Simulation summary

We ran HSE06 hybrid DFT on Ti2O3F2 [Immm] and found that its calculated direct gap E_g^dir is 4.29 eV.
When BaHo2PdO5 [P4/mbm] is calculated with HSE06 hybrid DFT (remark: 4f levels left out), the calculated direct gap E_g^dir is 4.01 eV.
When Au3Ge2Si3P6 [I-43m] is calculated with HSE06 hybrid DFT, the calculated direct gap E_g^dir is 0.77 eV.
We ran HSE06 hybrid DFT on LuAgMgTe3 [R3m] and found that its calculated direct gap E_g^dir is 2.64 eV.